A surface O atom (bonded to 2 Hf, and to Si of the adsorbate; 0.1 Å above the adsorbate-free surface's top heavy atom) beside reacted SiMe3(NHSiMe3) (split into C3H9Si (on O) and C3H10NSi (on Hf)) on clean (-111)-oriented monoclinic HfO2 surface (coverage = 0.76/nm2) was studied in HSE06 ΔSCF on r2SCAN+rVV10 geometries (remark: its lab check passed, but had no case like this; other products may be lower), where its core-level O 1s binding energy (from the vacuum level of the adsorbate-free surface, calibrated to one measured line) equals 536.24 eV and its core-level O 1s binding-energy shift (relative to the substrate's own line) equals 0.75 eV. An O atom (in C2H6GaO3; bonded to H and O; accepting 2 H bonds from O, donating an H bond to O) of the adsorbed product of the step O-GaMe2* + O3 → O-GaMe(CH2-OOOH)* (earlier: GaMe3 binds at O-H and loses Me as CH4) on low-cristobalite SiO2 (101) facet terminated by single silanols at 4.9/nm² (coverage = 0.61/nm2) was studied in HSE06 ΔSCF on r2SCAN+rVV10 geometries (remark: its lab check passed, but had no case like this; the product may have lower forms), where its core-level O 1s binding energy (from the vacuum level of the adsorbate-free surface, calibrated to one measured line) equals 538.90 eV and its core-level O 1s binding-energy shift (relative to the substrate's own line) equals 0.94 eV. A surface O atom (bonded to H and 2 Al, and to Hf of the adsorbate; donating 2 H bonds to O; 0.2 Å above the adsorbate-free surface's top heavy atom) beside intact adsorbed Hf(OiPr)4 on hydroxylated alpha-phase Al2O3 (0001) with 15.3 × 10¹⁴ bridging OH groups per cm² (coverage = 0.73/nm2) was studied in PBEsol ΔSCF on r2SCAN+rVV10 geometries (remark: its lab check passed, but had no case like this), where its core-level O 1s binding energy (from the vacuum level of the adsorbate-free surface, calibrated to one measured line) equals 535.96 eV and its core-level O 1s binding-energy shift (relative to the substrate's own line) equals 1.62 eV.